Simulation summary

r2SCAN+rVV10 predicts that the band of the symmetric C-H stretch of CH3 bonded to Pt (3 modes per cell) at the reacting site after the step Pt(MeCp)Me3 → C9H15Pt* + H* (Pt(MeCp)Me3 dissociates at a C-H bond of the ring's methyl) on Ru(0001) with hcp-site O at one-quarter-monolayer coverage in a (2×2) arrangement (1.0 nm² per periodic cell) (remark: such values missed their lab check in r2SCAN+rVV10; the product may have lower forms) has an ω_harm (lowest mode of the band) of 2996 1/cm and a harmonic vibrational frequency of the band's highest mode of 3020 1/cm.
r2SCAN+rVV10 predicts that the band of the skeletal bend at C bonded to O and Ru (mixed with the skeletal bend at Ru bonded to six C and N; 2 modes per cell) at the reacting site after the step Ru(dmbd)(CO)3 → Ru(dmbd)(CO)2* + CO (dmbd = 2,3-dimethylbutadiene) on β-Si3N4(0001) with 6.0 NH2/nm² and 6.0 NH/nm² (1.5 nm² per periodic cell) (remark: such values missed their lab check in r2SCAN+rVV10; the product may have lower forms; less sure, as it couples to atoms that were held) has an ω_harm (lowest mode of the band) of 465 1/cm and a harmonic vibrational frequency of the band's highest mode of 492 1/cm.